{"formula": "Hg2WO4", "sg": "C2/c", "xc": "DFT-r2SCAN", "in-plane conduction-band effective mass [m₀]": 0.47, "electron DOS mass mde [m₀]": 2.0, "CB effective density of states at 300 K [per cm³]": 7.2e+19, "energy offset of the second conduction band from the first [eV]": 0.05, "hole eff. mass [m₀]": 0.72, "hole mass mh along the layers [m₀]": 0.61}
{"formula": "YSc3Mg12", "sg": "P4/mmm, #123", "xc": "DFT-r2SCAN", "magnetic moment per atom [μB/atom]": 0.0}
{"formula": "HfZr2AgN", "sg": "P4/mmm, #123", "xc": "DFT-r2SCAN", "remark": "metallic, and in good metals electrons carry most of the heat", "ratio of bulk to shear moduli (K/G)": 1.79, "longitudinal elastic wave velocity (vl) [km s⁻¹]": 5.51, "transverse acoustic velocity [km s⁻¹]": 3.12, "mean sound speed [km s⁻¹]": 3.47, "Debye temperature (ΘD) [K]": 397, "lower limit of lattice thermal conductivity [W/(m K)]": 0.97}
{"formula": "Ca2NbPt3Ge4", "sg": "P-4m2, #115", "xc": "DFT-r2SCAN", "worst-axis ρ0λ [×10⁻¹⁶ Ω m²]": 128}
{"formula": "Ti2CrPd", "sg": "P4/mmm, #123", "xc": "DFT-r2SCAN", "Ti 3d orbital occupancy per atom": 2.8, "band center ε_3d − EF of occupied Ti states [eV]": -1.89, "Cr 3d orbital occupancy per atom": 5.3, "band center ε_3d − EF of occupied Cr states [eV]": -1.57, "Pd 4d orbital occupancy per atom": 9.2, "band center ε_4d − EF of occupied Pd states [eV]": -4.16}
{"formula": "Tm2CdS4", "sg": "Fd-3m, #227", "xc": "r2SCAN shifted to the HSE06 gap", "remark": "4f levels left out", "n(0)": 2.33, "high-frequency relative permittivity": 5.42, "n at 589 nm": 2.48, "direct optical absorption onset E_onset at 1 μm⁻¹ [eV]": 2.42, "calculated absorption threshold measured from the band-gap energy [eV]": 0.28, "direct optical absorption onset E_onset at 10 μm⁻¹ [eV]": 3.95}
{"formula": "Sc12Co6Sb", "sg": "Im-3, #204", "xc": "DFT-r2SCAN", "Co NQCC (absolute value) [MHz]": 60.7, "highest nuclear quadrupole resonance frequency of cobalt [MHz]": 12.3, "zz component of the Sb electric-field-gradient tensor in its principal axis system [×10²¹ V/m²]": 0.00}
{"formula": "Na2LiCoF6", "sg": "I4/m, #87", "xc": "r2SCAN+U", "Li NQCC (absolute value) [MHz]": 0.023, "highest nuclear quadrupole resonance frequency of lithium [MHz]": 0.011, "zz component of the Co electric-field-gradient tensor in its principal axis system [×10²¹ V/m²]": 0.33, "EFG asymmetry (Co)": 0.00, "Co NQCC (absolute value) [MHz]": 3.39, "highest nuclear quadrupole resonance frequency of cobalt [MHz]": 0.727}
{"formula": "Ag13Al2", "sg": "P-1, #2", "xc": "DFT-r2SCAN", "formation energy [eV/atom]": 0.0}
{"formula": "La2Ni5Si3", "sg": "Ibam, #72", "xc": "DFT-r2SCAN", "intraband plasma frequency [eV]": 2.59, "vF,rms [×10⁵ m/s]": 2.37, "ρ·λ [×10⁻¹⁶ Ω m²]": 19.1, "minimum unscreened plasma frequency [eV]": 2.05, "maximum plasma frequency [eV]": 3.16, "ρλ along the most favorable axis [×10⁻¹⁶ Ω m²]": 13.3}
{"formula": "Sr2Rh2Ga3", "sg": "C2/m, #12", "xc": "DFT-r2SCAN", "zz component of the Sr electric-field-gradient tensor in its principal axis system [×10²¹ V/m²]": -8.77, "EFG asymmetry (Sr)": 0.26, "Sr NQCC (absolute value) [MHz]": 64.7, "highest nuclear quadrupole resonance frequency of strontium [MHz]": 10.7, "zz component of the Rh electric-field-gradient tensor in its principal axis system [×10²¹ V/m²]": -10.8, "EFG asymmetry (Rh)": 0.50}
{"formula": "KCuRe2O8", "sg": "P-3, #147", "xc": "DFT-r2SCAN", "⟨q_Bader⟩(K) [e]": 0.90, "⟨q_Bader⟩(Cu) [e]": 1.08, "⟨q_Bader⟩(Re) [e]": 2.86, "⟨q_Bader⟩(O) [e]": -0.96}